Calculated properties

monoclinic ZrO2 (P21/c), +3% shear strain between [010] and [100]
functional: DFT (r2SCAN)
energy relative to the unstrained structure: 4.355 meV/atom
stress in shear: 3.921 GPa